PBEsol+U predicts that a selenium-on-silicon substitution (Se_Si) (11-fold site) in Al₂Fe₃Si₃ (space group #2) (1 in 12) has a total magnetic moment per cell of 14 Bohr magnetons and a maximum spin magnetic moment on a single atom of 1.863 Bohr magnetons.
DFT-LDA predicts that a (110)-oriented surface of SnAgMg (space group #139) (4.5 Å film) (remark: doubtful: it includes the strain energy of another functional's geometry) has a surface energy σ of 0.9 J/m².
GGA-PBEsol predicts that Mo₂Ti₃Si₃C₈ (space group #156) has an electronic DOS in a window of about ±0.4 eV centered on the Fermi energy of 0.342 states/eV per atom.
HSE06 hybrid DFT gives HfSeH₂ (space group #160) a mean atomic volume of 12 Å3/atom.
GGA-PBEsol gives a (112̄0)-oriented surface of Al₄AgCo₂Ir (space group #166) (10.4 Å film) a surface energy σ of 1.7 J/m².
r2SCANh gives a neutral helium interstitial (Heᵢ) in UCaLiF₈ (space group #82) (33-atom cell) a computed energy of the lowest unoccupied state relative to the highest occupied state of 2.457 eV, a total magnetic moment per cell of 3 Bohr magnetons and a maximum spin magnetic moment on a single atom of 0.862 Bohr magnetons.
GGA-PBEsol gives the (001) surface of Zr2Sn (space group I4/mmm) (14.3 Å film) an electronic DOS in a window of about ±0.2 eV centered on the Fermi energy of 1.699 states/eV per atom.
r2SCAN meta-GGA predicts that the (10-11) surface of Cr2Pd2C (space group R-3m) (9.6 Å film) (remark: doubtful) has a WF of 4.3 eV.
HSE12s predicts that a gallium-on-aluminum substitution (Ga_Al) (site 1 of 5) in Al₇La₂Mg (space group #115) (1 in 28) has an electronic DOS in a window of about ±0.4 eV centered on the Fermi energy of 0.398 states/eV per atom.
GGA-PBEsol gives a (100)-oriented surface of Ta₂Zr₃C₅ (space group #12) (18.7 Å film) an electronic DOS in a window of about ±0.2 eV centered on the Fermi energy of 0.394 states/eV per atom.
AM05 gives CuSr₂AsO (space group #11) (remark: doubtful: it includes the strain energy of another functional's geometry) an E_form of -1.4 eV per atom.
BLYP gives the (11-20) surface of Cu2AsCl (space group P3m1) (5.0 Å film) an electron affinity χ of 4.4 eV.
HSE12s+SOC gives a (110)-oriented surface of AlPt₂Mg (space group #123) (8.2 Å film) a WF of 4.5 eV.
GGA-PBEsol predicts that the (11-20) surface of BaIr (space group R-3m) (6.5 Å film) has a mean distance to the closest neighbouring atom of 2.792 Å, a slab thickness between the outermost nuclei of 4.696 Å and a minimum interatomic distance of 2.358 Å.
In the lab, undoped PtS2 (P-3m1) shows a band gap of 0.95 eV (layer-type structure). HSE06 hybrid DFT gives a calcium-on-platinum substitution (Ca_Pt) in 1T-PtS₂ (1 in 9) a computed largest spacing between adjacent energy levels near the Fermi level of 1.022 eV and a computed energy of the lowest unoccupied state relative to the highest occupied state of 0.000 eV.
DFT-LDA predicts that a (101)-oriented surface of MoW₂ (space group #139) (11.9 Å film) has a computed bandgap of 0.0 eV.